Simulation summary

1. PtTeSe4 (P-1): HSEsol calculated bandgap 0.0 eV
2. Mg6YAg4 (P-6m2), Au_Mg (4-fold site), 1 in 18: r²SCAN energy of substitution -0.6 eV
3. V4In2CN (P-3m1): r²SCAN mean density of states in a window of roughly ±0.2 eV centred on EF 0.692 states/eV per atom, Hill shear modulus 96.91 GPa, Young's modulus (Voigt–Reuss–Hill average) 243.1 GPa, elastic modulus C11 281.4 GPa, elastic modulus C12 84.52 GPa, elastic modulus C13 116.6 GPa
4. Y3Si2 (P4/mbm), Al_Si, 6.25% Al: LDA mean density of states in a window of roughly ±0.4 eV centred on EF 0.841 states/eV per atom
5. Rh5Cu2 (Immm): HSE06 mean density of states in a window of roughly ±0.4 eV centred on EF 0.829 states/eV per atom
6. SrRhAs (P213), (001) surface, 6.5 Å film: mBEEF (remark: doubtful: it includes the strain energy of another functional's geometry) surface energy σ 1.0 J/m^2
7. Ga2S2Te (I4_1md), Co_Ga, 1 in 16: r²SCAN calculated largest eigenvalue gap in the neighborhood of the Fermi level 1.075 eV, calculated energy gap between occupied and unoccupied states 0.139 eV
8. (0 0 1) HfZr4C4N surface (I4/mmm), 11.6 Å film: r²SCAN work function φ 3.5 eV
9. BaCaFe2O6 (P4/mmm), Cd_Ca, 1 in 4: WC mean density of states in a window of roughly ±0.4 eV centred on EF 0.250 states/eV per atom, DOS spin polarization near EF -30.66 %, total magnetization of the cell 27.98 μB, largest on-site spin moment 2.839 μB
10. Sr3BiO6 (R-3), Sb_Bi (site 2 of 2), 1 in 4: PBEsol energy of substitution -2.3 eV
11. MgIn9Ga2 (P4/mmm), Zn_Ga, 1 in 4: PBEsol mean density of states in a window of roughly ±0.4 eV centred on EF 0.417 states/eV per atom
12. Ga8Te3Se3S2 (Cm), Sn_Ga (site 4 of 8), 1 in 16: r2SCAN+D3(BJ) energy of substitution 1.5 eV
13. (0001) Au4In2Sb surface (R-3m), 13.2 Å film: LDA (remark: doubtful: it includes the strain energy of another functional's geometry) surface energy σ 1.4 J/m^2
14. La2Rh2Pd4B (P4/mmm): HSE06 mean density of states in a window of roughly ±0.4 eV centred on EF 0.144 states/eV per atom
15. LaOAt, S_O in a sheet, 1 in 8: HSE12 calculated largest eigenvalue gap in the neighborhood of the Fermi level 4.484 eV, calculated energy gap between occupied and unoccupied states 4.484 eV
16. Ca4SnGeTe6 (C2/m): HSE06 (remark: doubtful: the cell and its end members may not have kept one structure) mixing energy relative to Ca2SnTe3 and Ca2GeTe3 in the Immm structure 0.580 meV atom⁻¹
17. La2LuScO6 (P-6m2), Cl_O (next to 3 Lu), 1 in 24: HSE06 total magnetization of the cell 1 μB, largest on-site spin moment 0.057 μB
18. (0 0 1) YP5 surface (P2_1/m), 10.3 Å film: HSE06 (remark: doubtful) work function φ 4.0 eV
19. Zn3CoTe4O12 (P-1): r²SCAN transverse elastic wave velocity in the polycrystal 2.712 km/s, θD from the mean sound velocity 390.4 K
20. MoFe2Co2 (P-1): PBEsol isotropic aggregate VP 6.118 km/s, transverse elastic wave velocity in the polycrystal 3.016 km/s, θD from the mean sound velocity 445.0 K
21. FeCoNiAl (F-43m), neutral V_Co, 32-atom cell: rMS-RPBEl mean density of states in a window of roughly ±0.4 eV centred on EF 0.703 states/eV per atom, DOS spin polarization near EF -54.59 %, largest on-site spin moment 3.017 μB
22. BiAt (C2/m): HSE06+D3(BJ) calculated largest eigenvalue gap in the neighborhood of the Fermi level 0.784 eV, calculated energy gap between occupied and unoccupied states 0.784 eV
23. YPdGa2 (Cmcm), (010) surface, 10.0 Å film: vdW-DF2 work function φ 3.2 eV
24. (1 1 0) La3AgO6 surface (P2/m), 12.7 Å film: r²SCAN surface energy σ 0.8 J/m^2